DFT results

When the (0001) surface of Re2C (P63/mmc) is calculated with r²SCAN, the surface energy is 3.69 J/m2.